Simulation summary

Compound, Space group, Method, Remark, E_form [eV per atom]
Ba2CdH6, "Fm-3m, cubic", r2SCAN+D3(BJ), -, -0.41
PdO2, "R-3m, rhombohedral", r2SCAN+D3(BJ), -, -0.43
Ba2HfTiRh2P4, "C222, orthorhombic", SevenNet-l3i5 (machine-learned potential), -, -1.12
Au2Al2Se3S, "P1, triclinic", WC, doubtful: it includes the strain energy of another functional's geometry, -0.53
NaCaP, "P4/nmm, tetragonal", PBEsol, -, -0.79
WHfS4, "P-6m2, hexagonal", HSE06+D3(BJ), -, -1.23
Sc8CoIr, "P-1, triclinic", PBEsol, -, -0.29
HfSnTe4, C2/m, r²SCAN, doubtful: it includes the strain energy of another functional's geometry, -0.53
Ta3AlB8, "P6/mmm, hexagonal", MS-B86bl, -, -0.48
SnGe3Se2Te2, "Cm, monoclinic", PET-OMat-S (machine-learned potential), -, -0.21
BaSr4N2S2, C2/m, r2SCAN+D3(BJ), -, -1.47
FeRuIr6, "Cmmm, orthorhombic", HSE06, not the ground state; doubtful, -0.10